Computed values

Crystal & Space group & Functional & Result \\
\hline
triclinic C$_{10}$H$_{15}$ClCuN$_{2}$O$_{2}$S & P-1, triclinic & r2SCAN+rVV10 & abs(C$_{Q}$) for S 32.4 MHz; highest S NQR frequency 17.8 MHz; zz component of the Cl electric-field-gradient tensor in its principal axis system 11.8 ×10²¹ V/m²; (V$_{xx}$ − V$_{yy}$)/V$_{zz}$ at the Cl site 0.08; abs(C$_{Q}$) for Cl 23.2 MHz; highest Cl NQR frequency 11.6 MHz \\
monoclinic Li$_{3}$Rb$_{2}$I$_{5}$ & C2/m, monoclinic & r2SCAN+rVV10 & ⟨V$_{Bader}$⟩(Rb) 29.5 Å^3; ⟨V$_{Bader}$⟩(Li) 4.2 Å^3; ⟨V$_{Bader}$⟩(I) 56.5 Å^3 \\
Sc2Pt3AuSi4 & P-4m2 & r²SCAN & reflection dip wavelength λ$_{dip}$ 650 nm; reflectivity at the dip wavelength 44 % \\
YNi3As2 & P-3m1 & r²SCAN & number of 4p electrons per arsenic atom in filled states 3.9; occupied As 4p band center relative to the Fermi level -4.76 eV \\
monoclinic Ti$_{2}$KF$_{7}$ & P2/m, monoclinic & r2SCAN+U & ⟨V$_{Bader}$⟩(K) 19.4 Å^3; ⟨V$_{Bader}$⟩(Ti) 7.9 Å^3; ⟨V$_{Bader}$⟩(F) 13.9 Å^3 \\
cubic Co$_{6}$Ti$_{2}$C & Fm-3m, cubic & r²SCAN & density of states at the Fermi level 0.26 per eV per atom \\
triclinic Ti$_{2}$HfCaO$_{7}$ & P-1, triclinic & r²SCAN & shortest Ti–O bond length 1.81 Å; shortest Hf–O bond length 2.02 Å; shortest Ca–O bond length 2.38 Å \\
rhombohedral Y$_{3}$Ca$_{5}$S$_{8}$ & R-3m, rhombohedral & r²SCAN & ⟨V$_{Bader}$⟩(Ca) 13.2 Å^3; ⟨V$_{Bader}$⟩(Y) 15.4 Å^3; ⟨V$_{Bader}$⟩(S) 30.2 Å^3 \\
trigonal Sn$_{3}$Ga$_{3}$Au$_{4}$ & P3m1, trigonal & r²SCAN & elastic stiffness constant C$_{11}$ 106 GPa; elastic stiffness constant C$_{12}$ 73.5 GPa; elastic stiffness constant C$_{13}$ 61.4 GPa; elastic stiffness constant C$_{33}$ 128 GPa; elastic stiffness constant C$_{44}$ 19.7 GPa; elastic stiffness constant C$_{14}$ -1.5 GPa \\
Ta2NiTe5 & Cmcm & r2SCAN+rVV10 & shortest Ni–Te bond length 2.51 Å; shortest Ta–Te bond length 2.73 Å \\
K2BaInAs2 & Pmc21 & r2SCAN+rVV10 & Ba 5d contribution to N(E$_{F}$) in states per eV per Ba atom 0.15; In 5s contribution to N(E$_{F}$) in states per eV per In atom 0.20; In 5p contribution to N(E$_{F}$) in states per eV per In atom 0.25; As 4s contribution to N(E$_{F}$) in states per eV per As atom 0.024; As 4p contribution to N(E$_{F}$) in states per eV per As atom 0.26 \\
K2PdBi2 & Cmcm & r2SCAN+rVV10 & Bader partial charge averaged over K sites 0.75 e; Bader partial charge averaged over Pd sites -0.53 e; Bader partial charge averaged over Bi sites -0.49 e \\
orthorhombic Ag$_{2}$RhSc$_{3}$ & Cmmm, orthorhombic & r²SCAN & average volume per atom 18.8 A^3/atom \\
tetragonal C$_{10}$H$_{6}$Cl$_{6}$N$_{2}$Zn & P-4b2, tetragonal & r2SCAN+rVV10 & zz component of the Zn electric-field-gradient tensor in its principal axis system -3.86 ×10²¹ V/m²; (V$_{xx}$ − V$_{yy}$)/V$_{zz}$ at the Zn site 0.31; abs(C$_{Q}$) for Zn 11.4 MHz; highest Zn NQR frequency 3.35 MHz; zz component of the N electric-field-gradient tensor in its principal axis system -6.85 ×10²¹ V/m²; (V$_{xx}$ − V$_{yy}$)/V$_{zz}$ at the N site 0.19 \\
monoclinic NpY$_{2}$Na$_{3}$Se$_{6}$ & C2/m, monoclinic & HSE & calculated E$_{g}$ (direct) 2.14 eV \\
trigonal Ni$_{2}$SbTe & P-3m1, trigonal & r2SCAN+rVV10 & worst-axis resistivity scaling figure of merit ρ$_{0}$ × λ 33.6 ×10⁻¹⁶ Ω m² \\
rhombohedral PuY$_{3}$Tl$_{4}$Te$_{8}$ & R-3m, rhombohedral & r2SCAN+rVV10 & Pu spin moment magnitude (with SOC) 4.80 Bohr magnetons \\
Sr6Au5Sn & Immm & r²SCAN & ε$_{1}$ at 633 nm -7.1; ε″(633 nm) 6.1 \\
orthorhombic potassium octahydridotriborate & Cmcm, orthorhombic & r²SCAN & ΔE(VB1–VB2) 0.17 eV \\
triclinic OsAg$_{2}$RbBr$_{8}$ & P-1, triclinic & r2SCAN+rVV10 & number of 4p electrons per rubidium atom in filled states 6.0; occupied Rb 4p band center relative to the Fermi level -10.21 eV; number of 4d electrons per silver atom in filled states 9.8; occupied Ag 4d band center relative to the Fermi level -2.81 eV; number of 5d electrons per osmium atom in filled states 6.2; occupied Os 5d band center relative to the Fermi level -3.55 eV \\
RbPtNpS3 & Cmcm & r2SCAN+rVV10 & Bader partial charge averaged over Rb sites 0.82 e; Bader partial charge averaged over Pt sites -0.12 e; Bader partial charge averaged over Np sites 1.92 e; Bader partial charge averaged over S sites -0.88 e \\
monoclinic RuLa$_{3}$Ba & C2/m, monoclinic & r²SCAN & hyperbolic spectral bandwidth Δ(ħω) 0.00 eV; average interband dielectric loss factor ε″ over the 800–2500 nm band 35 \\
hexagonal RuTiAs & P-62m, hexagonal & r²SCAN & lightness in the CIE L*a*b* color space 79; a* value -2; b* value 3; metric chroma C*$_{ab}$ 4 \\
rhombohedral Al$_{3}$Co$_{8}$Fe$_{4}$Si & R-3m, rhombohedral & r²SCAN & E$_{f}$ -0.41 eV/atom \\